ZnPd₃In₂ [P4/mmm], at the lattice parameters of Mg₂Pd₃Zn by r²SCAN -> resistivity from phonons at 300 K (in the basal plane) 8.200 μΩ cm, resistivity from phonons at 300 K (along c) 7.842 μΩ cm, electron-phonon coupling constant λ 0.369, electrons' mean free path at 300 K 15.11 nm
HgZn2S3 [R3m] by GGA-PBEsol -> electron effective mass 0.10 m_e